According to r²SCAN, substitutional Zr on the Cu site (ZrCu) in beta-CuCNS [P63mc, #186] (1 in 8) has a unit cell dimension a of 3.817 angstrom, a lattice constant c of 11.12 angstrom, a ⟨dNN⟩ at the dopant site of 2.132 angstrom and a relative change in volume per atom of 3.394 %.